Calculated properties

monoclinic NbOClBr2 in C2 / DD-r2SCANH / calculated band gap 3.95 eV
tetragonal MnGaSn in I4mm, +1.5% biaxial strain in the (001) plane, other dimensions held / DFT-LDA / calculated band gap 0.00 eV